First-principles data

We ran r²SCAN+rVV10 on the reaction Si-CH3 + CH3OH → Si-OCH3 + CH4 of one molecule with one Si-CH3 bond in amorphous porous organosilicate (SiCOH) with a 2:3 molar ratio of methyl groups to silicon (Si₂₇C₁₈O₄₅H₅₄ structural model) (one representative 1.83 Å Si–C bond, first shell of attacked Si: 3 O + 1 C, of leaving C: 3 H + 1 Si at 110°, 110° and 112° from the bond, values for the reacted structure) (remark: the glass is a bond-switching model) and found that its Bader charge on Si at the site of attack is 3.26 e and its AIM charge on the oxygen atom from the reactant molecule is -1.39 e.
We ran r²SCAN+rVV10 on the reaction Si-O + CH3OH → Si-OCH3 + H-O of one molecule with one Si-O bond in amorphous Zn2SiO4 (at one 1.62 Å bond picked as typical, with the attacked Si bonded to 4 O, and the leaving O to 1 Si and 2 Zn at angles of 120° and 141° to the bond, in the product) (remark: a learned potential made the glass; other bonds change too) and found that its Bader charge on Si at the site of attack is 3.23 e, its net Bader charge on the departing O is -1.30 e, its AIM charge on the oxygen atom from the reactant molecule is -1.38 e and its net Bader charge on the transferring H is 0.64 e.